Computed values

According to HSE06+BSE, Rb$_{2}$CaCdF$_{6}$ in No. 225 has a ground-state direct-exciton binding energy of 1.962 eV, an E$_{opt}$ (first bright exciton) of 6.383 eV and a n(589 nm) with excitonic effects of 1.548.

At the PBEsol+DMFT level, Rh$_{3}$Au in No. 221 shows a calculated band gap E$_{g}$ of 0.00 eV.

At the DFT-LDA level, MoGeSi in No. 107 shows an incompressibility of 206 GPa.

At the r²SCAN+rVV10 level, HfSnPtSe$_{5}$S in No. 1 (remark: doubtful) shows a conduction-band effective mass of 0.71 m0.

At the SevenNet-l3i5 (machine-learned potential) level, BaInCu2 in R3m shows a volume of 25.9 Å³/atom.

According to DFT (PBEsol), Sn$_{5}$S$_{2}$Se$_{3}$ in No. 166 (at the lattice parameters of Pb$_{5}$S$_{2}$Se$_{3}$) has a lowest q = 0 optical phonon frequency ν$_{opt}$ (minus sign if imaginary) of -68.19 cm⁻¹.

According to HSE06 hybrid DFT, LaCdSi2 in P-3m1 has a c$_{33}$ of 106.5 GPa, a c$_{44}$ of 27.00 GPa, an isotropic Poisson ratio (VRH) of 0.298, an isotropic aggregate V$_{P}$ of 4.540 km/s, a shear sound speed (polycrystalline) of 2.437 km/s and a Debye temperature from elastic wave velocities of 284.2 K.

According to r2SCAN meta-GGA, BaHfV$_{2}$O$_{8}$ in No. 164 ((10$\bar{1}$0)-plane biaxial strain: +1%) has an E$_{strain}$ of 1.071 meV atom⁻¹ and a ⟨σ$_{∥}$⟩ (tension positive) of 1.030 GPa.

At the HSE06 hybrid DFT level, Au2Al2SSe3 in C2 shows an enthalpy of formation of -0.64 eV per atom.

At the rVV10 level, ZrW$_{2}$SSe$_{5}$ in No. 8 shows an enthalpy of formation of -0.68 eV per atom.

At the HISS+SOC level, Ca2SnTe3 in Immm shows a calculated minimum vertical band gap of 1.643 eV.

At the PET-MAD-S 1.6 (machine-learned potential) level, Hg$_{4}$Se$_{3}$Te in No. 156 shows a c$_{44}$ of 9.49 GPa, an isotropic Poisson ratio (VRH) of 0.375, an isotropic aggregate V$_{P}$ of 2.775 km/s, a shear sound speed (polycrystalline) of 1.240 km/s and a Debye temperature from elastic wave velocities of 132.3 K.

According to MACE-MPA-0 (machine-learned potential), Sr$_{2}$CdTeO$_{6}$ in No. 225 has a Voigt–Reuss–Hill shear modulus of 37.38 GPa, an aggregate Young's modulus Y (VRH) of 100.6 GPa, a c$_{11}$ of 198.4 GPa, a c$_{12}$ of 63.33 GPa, a c$_{44}$ of 24.59 GPa and an isotropic Poisson ratio (VRH) of 0.345.

According to SG4, NaAg3Br3I in P4/mmm has an enthalpy of formation of -0.58 eV per atom.

At the HSE06 hybrid DFT level, FePb2 in Fmmm shows a calculated band gap E$_{g}$ of 0.00 eV.

At the HSE06 hybrid DFT level, SnPb$_{5}$C$_{2}$ in No. 82 shows an enthalpy of formation of 1.00 eV per atom.